Computed values

We ran HSE06 hybrid DFT on the (10-10) surface of Pb2CdSe2Te [P-3m1] (11.1 Å film) and found that its surface energy σ is 0.31 J/m2.

When intermetallic AuAg4(001) [I4/mmm, No. 139] (10.3 Å thick) is calculated with MACE-MPA-0 (machine-learned potential), the surface energy σ is 0.80 J/m2.

We ran PET-MAD-S 1.6+D3(BJ) (machine-learned potential) on the (001) surface of LiScF4 [I41/a] (12.5 Å film) and found that its surface energy σ is 0.72 J/m2.

We ran HSE06 hybrid DFT on the (110) surface of TaNbMoMn [P4mm] (8.8 Å film) (remark: doubtful: it includes the strain energy of another functional's geometry) and found that its surface energy σ is 3.00 J/m2.

When intermetallic Sc2AuGa3(11-20) [P3m1, No. 156] (10.8 Å thick) is calculated with DFT-LDA (remark: doubtful: it includes the strain energy of another functional's geometry), the surface energy σ is 1.66 J/m2.

We ran r2SCAN+rVV10 on Ca2AlGeAs(010) [P2_1/m, No. 11] (8.5 Å thick) and found that its surface energy σ is 1.01 J/m2.

We ran DFT (PBEsol) on the (11-20) surface of Ba2BiI [R-3m] (12.6 Å film) and found that its surface energy σ is 0.50 J/m2.

We ran PET-OMat-S (machine-learned potential) on Y3PTe2(10-10) [P-3m1, No. 164] (7.1 Å thick) and found that its surface energy σ is 0.88 J/m2.